{"formula": "MnFeAl", "sg": "Fmm2", "xc": "LDA (VWN)", "magnetization M [μB/atom]": 0.00}
{"formula": "LiFe₂Si", "sg": "Fm-3m", "xc": "DFT-PBEsol", "magnetization M [μB/atom]": 0.59}
{"formula": "Zr₃V₃SiAs₂", "sg": "P-62m", "case": "on the lattice of Zr3Ti3SiAs2", "xc": "DFT-HSE06", "magnetization M [μB/atom]": 0.56}
{"formula": "VPt", "sg": "Pm-3m", "case": "on the lattice of VRu", "xc": "WC", "magnetization M [μB/atom]": 0.72}
{"formula": "MnPtNi₂", "sg": "C2/m", "xc": "r2SCAN+rVV10", "magnetization M [μB/atom]": 1.35}
{"formula": "CuNiO2", "sg": "C2/m", "case": "-0.5% biaxial strain in the (001) plane", "xc": "r2SCAN+SOC", "remark": "doubtful", "magnetization M [μB/atom]": 0.25}
{"formula": "Co₆ZnGaSi₄", "sg": "P6/mmm", "xc": "DFT-HSE06", "remark": "doubtful: the cells may be in different spin or electronic states, so their differences needn't come from the stated change", "magnetization M [μB/atom]": 0.26}
{"formula": "Er2SbO2", "sg": "I4/mmm", "case": "on the lattice of La2SbO2", "xc": "LDA+U", "magnetization M [μB/atom]": 1.10}